DFT results

Compound; Symmetry; Theory; Remark; Formation energy per atom [eV atom⁻¹]
trigonal LuInGa2N4 (lutetium indium gallium nitride); P3m1, no. 156; PBEsol; -; -0.60
tetragonal NbNiSi (niobium nickel silicide); P4/nmm, no. 129; MACE-MPA-0 (machine-learned potential); -; -0.74
tetragonal RbK2TeH; P4/mmm, no. 123; HSE06; -; -0.76
tetragonal intermetallic HfTaCu; P4/nmm, no. 129; r2SCAN; -; -0.07
tetragonal intermetallic CsRbCd2Bi2; P4mm, no. 99; r2SCAN; -; -0.44
Cu2CdSnS2Se2; Fmm2; r2SCAN; -; -0.49
monoclinic KRbAl2Se4 (potassium rubidium aluminum selenide); Pm, no. 6; PET-OMAD-S (machine-learned potential); -; -1.09
trigonal Zr2Pt2Se7Te; P3m1, no. 156; LDA; doubtful: it includes the strain energy of another functional's geometry; -0.84
TiGeSi; C2/m; SevenNet-l3i5 (machine-learned potential); doubtful: it relaxed to a cell whose proportions differ from the given one's by over 8%; -0.31
Li3Ag2HgAt6; P31m; N12; -; -0.63
GeIBr2; C2/m; rVV10; -; -0.74
orthorhombic TaMoCN; Imm2, no. 44; PBEsol; -; -0.74
KAgZnSeS; P-1; optB88-vdW; -; -0.79
rhombohedral In5NAs4; R3m, no. 160; LDA; -; -0.11
orthorhombic Sc2WN4 (scandium tungsten nitride); Fddd, no. 70; r²SCAN+SOC; -; -1.34
orthorhombic PbCd3Se2Te2; Amm2, no. 38; PET-MAD-S 1.6 (machine-learned potential); -; -0.60
Cu2YGaS4; I-4; r2SCAN; -; -1.06
tetragonal BaSrCa2Bi2O; I4mm, no. 107; r2SCAN; -; -1.78
monoclinic intermetallic La3FeNiAu2; Cm, no. 8; HSE06; "not the ground state; doubtful"; -0.49
monoclinic AgBO2 (silver metaborate); C2/m, no. 12; r2SCAN; -; -1.61
orthorhombic intermetallic RhNiCuAl3; Amm2, no. 38; r2SCAN; -; -0.52
Na2CN2; C2/m; r2SCAN; -; -0.64
cubic intermetallic ZrCu2Cd; Fm-3m, no. 225; HSE06; -; -0.18
tetragonal Y2Sc2CAs2; I4/mmm, no. 139; PBEsol; -; -1.11
monoclinic CdZn3Se3Te; Cm, no. 8; HSE06; -; -0.74
tetragonal CaAl2S4 (calcium thioaluminate); I422, no. 97; PBEsol+SOC; -; -1.41
tetragonal Al3BN2P2; P-4m2, no. 115; TPSS; -; -0.78
rhombohedral In5Al2AsSb6; R3m, no. 160; SOGGA; doubtful: it includes the strain energy of another functional's geometry; -0.03
TiMoSi4; C2/m; PET-OMAD-S (machine-learned potential); -; -0.56
tetragonal In2MnSnS4 (indium manganese tin sulfide); I-42m, no. 121; HSE06; -; -0.53
hexagonal CsAlSi (cesium aluminum silicide); P63/mmc, no. 194; vdW-DF; -; -0.23
monoclinic Pb5SnS6 (lead tin sulfide); C2/m, no. 12; PBEsol; -; -0.55